Formula	Space group	Case	Theory	Remark	Result
Mo (molybdenum)	Im-3m	Cl on one Mo site paired with F displaced from the center of a second, vacant Mo site, supercell, N_sites = 108	RPBE on rescaled r²SCAN geometries	the same calculation in r2SCAN missed its lab check on indium's pairs in Cu and Ag; may include binding to the vacancy beside F; the two sharing one site, which wasn't tried, may be lower; the interaction reaches far, so further shells and periodic images may matter	Eb of the most stable configuration found (Eb > 0 for attraction) 1.593 eV
Cu (copper)	Fm-3m	Al-Mo complex formed by replacing two Cu atoms with one Al and one Mo, 108-site cell, d_pair = 4.42 Å, site-to-site distance 4.37 Å, 2 host neighbors in common	r2SCAN meta-GGA	this method missed its lab check on indium's pairs in Cu and Ag	binding energy Eb (positive values indicate an attractive interaction) 0.046 eV